Computed values

C_Co in CoAl(110) (Al/Co-terminated, site depth 0.2 Å), C relaxes off the site / rev-vdW-DF2 (remark: this method missed its lab check on pure metals) / E_sub (C vs. CH4(g) − 2 H2(g), Co vs. FM solid Co): 3.07 eV / E_segr from a like site at 4.1 Å depth to this site (negative if exothermic): -2.11 eV
Cl-doped stepped Ru(10-15) (one dopant atom on the Ru site 2.3 Å below the surface) / BEEF-vdW on rescaled rev-vdW-DF2 geometries (remark: the same calculation in rev-vdW-DF2 missed its lab check on pure metals; metastable, as the impurity lies over 1 eV lower away from the site) / Cl-for-Ru substitutional energy with μ(Cl) = E(HCl, gas) − ½E(H2, gas) and μ(Ru) = E(solid Ru) per atom: 4.26 eV / E_segr from a like site at 3.9 Å depth to this site (negative if exothermic): -0.14 eV
substitutional Zn at a top-layer Al site of the Al-terminated γ-TiAl(110) surface, indices of the four-atom cell / rev-vdW-DF2 (remark: this method missed its lab check on pure metals) / substitutional formation energy E_form (Zn supplied by solid zinc, Al removed to solid aluminum): 0.23 eV / E_segr from a like site at 5.5 Å depth to this site (negative if exothermic): -0.17 eV
Si-terminated hexagonal MoSi2(10-11) with one Mo atom 2.4 Å below the surface replaced by Ga / BEEF-vdW on rescaled rev-vdW-DF2 geometries (remark: the same calculation in rev-vdW-DF2 missed its lab check on pure metals; metastable, as a structure with a displaced host atom lies lower) / formation energy of substitutional Ga at the Mo site relative to GaH3(g) − 3/2 H2(g) and Mo(s): 1.86 eV / E_segr from a like site at 4.6 Å depth to this site (negative if exothermic): -0.78 eV
substitutional Pt impurity at a lattice site 0.7 Å beneath the (111) surface of Mo / RPBE on rescaled rev-vdW-DF2 geometries (remark: the same calculation in rev-vdW-DF2 missed its lab check on pure metals) / substitutional formation energy E_form (Pt supplied by solid platinum, Mo removed to solid molybdenum): -0.62 eV / E_segr from a like site at 5.2 Å depth to this site (negative if exothermic): -1.14 eV
zinc replacing one aluminum atom in the outermost layer of the (111) surface of Al3Sc terminated by aluminum and scandium / rev-vdW-DF2 (remark: this method missed its lab check on pure metals) / substitutional formation energy E_form (Zn supplied by solid zinc, Al removed to solid aluminum): 0.32 eV / E_segr from a like site at 4.9 Å depth to this site (negative if exothermic): 0.17 eV
La on Ta's site in amorphous Ta2N, mean over sites / PBEsol on r²SCAN geometries (remark: not checked against measurements; a learned potential made the glass) / E_sub (vs. bulk La and bulk Ta): 1.55 eV
one tungsten atom incorporated on the cobalt sublattice of CoSi at 0.1 Å below the Co/Si-terminated (100) face / rev-vdW-DF2 (remark: this method missed its lab check on pure metals; the clean slab may be magnetic) / formation energy of substitutional W on the Co site, referenced to solid W and ferromagnetic solid Co: 2.15 eV
Zr in place of one Co atom 3.8 Å below the Si-terminated CoSi2(111) surface, Zr relaxes off the site / BEEF-vdW on rescaled rev-vdW-DF2 geometries (remark: the same calculation in rev-vdW-DF2 missed its lab check on pure metals; the thin clean slab is slightly more stable with its upper planes slid; a host atom moved far off its site) / formation energy of substitutional Zr on the Co site, referenced to solid Zr and ferromagnetic solid Co: 1.70 eV
Ta_Ir in IrAl(110) (Al/Ir-terminated, site depth 0.3 Å) / rev-vdW-DF2 (remark: this method missed its lab check on pure metals) / substitutional formation energy E_form (Ta supplied by solid tantalum, Ir removed to solid iridium): 1.37 eV / E_segr from a like site at 4.4 Å depth to this site (negative if exothermic): -1.53 eV
Ir substituting for Ru in amorphous Ru50Ta50, mean over sites / r2SCAN (remark: not checked against measurements; a learned potential made the glass; only 2 sites gave a value) / E_sub (vs. bulk Ir and bulk Ru): -0.68 eV
Ge_Ir defect 0.6 Å beneath the Si-terminated (011) surface of IrSi, axes b < a < c, Ge relaxes off the site / BEEF-vdW on rescaled rev-vdW-DF2 geometries (remark: the same calculation in rev-vdW-DF2 missed its lab check on pure metals; metastable, as the impurity lies lower away from the site) / substitutional formation energy E_form (Ge supplied by solid germanium, Ir removed to solid iridium): 0.80 eV
Sb-doped ferromagnetic Co(0001) (one Co site substituted, 1.9 Å below the surface) / BEEF-vdW on rescaled rev-vdW-DF2 geometries (remark: the same calculation in rev-vdW-DF2 missed its lab check on pure metals) / substitution energy ΔE_sub (Sb source: SbH3 gas minus 3/2 H2, Co sink: bulk ferromagnetic Co): -0.32 eV / E_segr from a like site at 4.0 Å depth to this site (negative if exothermic): 0.24 eV
θ-CuAl2(001) slab with one Ag atom substituted at the Cu site 3.5 Å below its Al-terminated surface / rev-vdW-DF2 (remark: this method missed its lab check on pure metals) / substitutional formation energy E_form (Ag supplied by solid silver, Cu removed to solid copper): 0.73 eV
F_Ni in NiAl(110) (Al/Ni-terminated, site depth 4.2 Å) / RPBE on rescaled rev-vdW-DF2 geometries (remark: the same calculation in rev-vdW-DF2 missed its lab check on pure metals) / E_sub (F from HF(g) − ½ H2(g), Ni to FM bulk Ni): 2.09 eV
substitutional Hf at a top-layer Si site of the Si-terminated NbSi2(10-12) surface / rev-vdW-DF2 (remark: this method missed its lab check on pure metals) / substitutional formation energy E_form (Hf supplied by solid hafnium, Si removed to solid silicon): 1.16 eV / E_segr from a like site at 4.1 Å depth to this site (negative if exothermic): -0.28 eV
substitutional Mn impurity at a lattice site 2.2 Å beneath the (110) surface of W / BEEF-vdW on rescaled rev-vdW-DF2 geometries (remark: the same calculation in rev-vdW-DF2 missed its lab check on pure metals) / substitutional formation energy referenced to a free Mn atom and solid W: -2.84 eV / E_segr from a like site at 4.4 Å depth to this site (negative if exothermic): -0.07 eV
substitutional Hf impurity at a lattice site 4.0 Å beneath the (110) surface of Rh / r²SCAN+rVV10 on rescaled rev-vdW-DF2 geometries (remark: the same calculation in rev-vdW-DF2 missed its lab check on pure metals) / substitutional formation energy E_form (Hf supplied by solid hafnium, Rh removed to solid rhodium): -2.82 eV / E_segr from a like site at 5.2 Å depth to this site (negative if exothermic): -0.15 eV
Ti_Ta defect 0.8 Å beneath the Si-terminated (10-12) surface of TaSi2 / BEEF-vdW on rescaled rev-vdW-DF2 geometries (remark: the same calculation in rev-vdW-DF2 missed its lab check on pure metals) / substitutional formation energy E_form (Ti supplied by solid titanium, Ta removed to solid tantalum): -0.33 eV / E_segr from a like site at 4.2 Å depth to this site (negative if exothermic): -0.16 eV
Al on Ru's site in amorphous Ru46W28N26, mean over sites / RPBE on r²SCAN geometries (remark: not checked against measurements; a learned potential made the glass; only 2 sites gave a value) / E_sub (vs. bulk Al and bulk Ru): -1.18 eV
P in place of one Ru atom 4.3 Å below the Al-terminated RuAl(100) surface / rev-vdW-DF2 (remark: this method missed its lab check on pure metals) / formation energy of substitutional P at the Ru site relative to PH3(g) − 3/2 H2(g) and Ru(s): 0.65 eV
Br in place of one Cu atom 4.1 Å below the Cu(111) surface / BEEF-vdW on rescaled rev-vdW-DF2 geometries (remark: the same calculation in rev-vdW-DF2 missed its lab check on pure metals) / Br-for-Cu substitutional energy with μ(Br) = E(HBr, gas) − ½E(H2, gas) and μ(Cu) = E(solid Cu) per atom: 2.29 eV
Mo substituting for Ta in amorphous Ir45Ta55, mean over sites / RPBE on r²SCAN geometries (remark: not checked against measurements; a learned potential made the glass; only 2 sites gave a value) / E_sub (vs. bulk Mo and bulk Ta): 0.17 eV
Ge in place of one Ni atom 5.2 Å below the ferromagnetic Ni(100) surface / RPBE on rescaled rev-vdW-DF2 geometries (remark: the same calculation in rev-vdW-DF2 missed its lab check on pure metals) / formation energy of substitutional Ge on the Ni site, referenced to solid Ge and ferromagnetic solid Ni: -0.79 eV
Ag in place of one Al atom 1.1 Å below the Al-terminated Al3Ta(110) surface / r²SCAN+rVV10 on rescaled rev-vdW-DF2 geometries (remark: the same calculation in rev-vdW-DF2 missed its lab check on pure metals) / substitutional formation energy E_form (Ag supplied by solid silver, Al removed to solid aluminum): 1.24 eV / E_segr from a like site at 4.0 Å depth to this site (negative if exothermic): -0.27 eV
Mo substituting for W in amorphous W50Si20N30, mean over sites / r2SCAN (remark: not checked against measurements; a learned potential made the glass) / E_sub (vs. bulk Mo and bulk W): -0.32 eV
W_Si in NiSi(010) (Ni/Si-terminated, site depth 3.3 Å), axes b < a < c / BEEF-vdW on rescaled rev-vdW-DF2 geometries (remark: the same calculation in rev-vdW-DF2 missed its lab check on pure metals) / substitutional formation energy E_form (W supplied by solid tungsten, Si removed to solid silicon): 2.27 eV / E_segr from a like site at 5.0 Å depth to this site (negative if exothermic): -0.88 eV
C in place of one Si atom 2.1 Å below the Ru/Si-terminated CsCl-type RuSi(110) surface, C relaxes off the site / r²SCAN+rVV10 on rescaled rev-vdW-DF2 geometries (remark: the same calculation in rev-vdW-DF2 missed its lab check on pure metals) / ΔE_f(C_Si) vs. CH4(g) − 2 H2(g) and solid Si: 4.42 eV / E_segr from a like site at 4.2 Å depth to this site (negative if exothermic): 0.07 eV
Ta_Rh in RhAl(110) (Al/Rh-terminated, site depth 0.2 Å) / rev-vdW-DF2 (remark: this method missed its lab check on pure metals) / substitutional formation energy E_form (Ta supplied by solid tantalum, Rh removed to solid rhodium): 2.86 eV / E_segr from a like site at 4.3 Å depth to this site (negative if exothermic): -0.69 eV
Si in place of one N atom 0.8 Å below the N-terminated ε-TaN(10-11) surface, Si relaxes off the site / r²SCAN+rVV10 on rescaled rev-vdW-DF2 geometries (remark: the same calculation in rev-vdW-DF2 missed its lab check on pure metals) / substitution energy (Si taken from solid Si, N returned to gaseous NH3 minus 3/2 H2): 1.56 eV / E_segr from a like site at 4.8 Å depth to this site (negative if exothermic): -4.37 eV
Ga in place of one Mo atom 4.1 Å below the Si-terminated Mo3Si(110) surface / RPBE on rescaled rev-vdW-DF2 geometries (remark: the same calculation in rev-vdW-DF2 missed its lab check on pure metals) / formation energy of substitutional Ga at the Mo site relative to GaH3(g) − 3/2 H2(g) and Mo(s): 0.33 eV
Cu substituting for Mo in amorphous MoN, mean over sites / PBEsol on r²SCAN geometries (remark: not checked against measurements; a learned potential made the glass) / E_sub (vs. bulk Cu and bulk Mo): 1.92 eV